Calculated properties

Crystal	System	Method	Remark	log10 uptake-rate ratio, Mo(110) over Ta₂O₅, at 400 °C (lower bound)	log10 uptake-rate ratio, Mo(110) over Ta₂O₅, at 550 °C (lower bound)	Maximum log10 ratio of uptake rates, Mo(110) over Ta₂O₅, at 400 °C (upper bound)	Maximum log10 ratio of uptake rates, Mo(110) over Ta₂O₅, at 550 °C (upper bound)
clean molybdenum (110) versus OH-terminated amorphous Ta₂O₅ (4.7 OH/nm²)	initial uptake of MoCl5 after the inhibitor pyridine (100 Pa; a full layer wherever it stays), precursor at 10 Pa	transition-state theory on rev-vdW-DF2//r2SCAN+rVV10 (no better than guessing on published processes)	this method missed its lab check on sticking probabilities; first steps on ideal surfaces, not a film's selectivity; one patch of a glass that a learned potential made; the limits are for a further step that takes 1 s or no time; the slab has a lower form; this approach missed its lab check on selectivity; uptake on Mo(110) may be too high; uptake on Ta2O5 may be too high	-6.6	-8.6	0.0	0.0